DFT results

Crystal, Case, Functional, Remark, Band velocity at the Fermi surface normalized to the undoped band's (corrected for the dopant array's band folding), Fraction of spectral weight remaining in the unfolded band at the Fermi surface (FS) [%], Relative H weight in the band's Fermi-surface states [%], pre-doping band weight on the replaced atom at EF [%]
rhombohedral (R3m) InGaZnO₄ in which 1% of the O is replaced by H ([H] = 4.9×10²⁰ cm⁻³), "Ga and Zn on distinct layers, neutral supercell dopants, site coordinated by 1 Ga + 3 Zn, host r2SCAN lattice constants, SOC neglected", TASK on r2SCAN geometries, not checked against measurements, 0.93, 96, 0.3, 0.4